Calculated properties

Formula	Symmetry	Method	Result
Mg5Ga3	Cmmm, No. 65	r2SCAN	average Bader volume per Mg atom 7.7 Å^3; average Bader volume per Ga atom 38.9 Å^3
BiRuO4	Pc	r2SCAN	largest spin magnetic moment in an atom-centered sphere 1.20 μB; total energy of the lowest non-AM ordering minus that of the lowest AM ordering -26 meV per magnetic atom
ordered Na1.5Li0.5PuSe3	C2/m, No. 12	r2SCAN+rVV10	formation energy -1.53 eV atom⁻¹
C12H20N12Na2NiO18	P-1	r2SCAN+rVV10	bulk modulus B0 34 GPa
C10H15NO3	P21, No. 4	HSE06	theoretical smallest direct band-gap energy Eg,dir 6.17 eV; theoretical Eg^SOC 6.17 eV
LuOCl	R-3m	r2SCAN+rVV10	volume per atom 18.1 Å³ per atom
Tl2CdCoF6	P2/m	r2SCAN+U	theoretical band gap 2.99 eV
Co5Ru	Cm, No. 8	r2SCAN	average Bader volume per Co atom 10.7 Å^3; average Bader volume per Ru atom 14.3 Å^3